Crystal  Space group  Theory  E_mix (ref. Zn4SeTe3 and Zn4SeS3, both R3m) [meV atom⁻¹]
ordered ZnSe0.25Te0.375S0.375  Pm, #6  DFT (r2SCAN)  35.41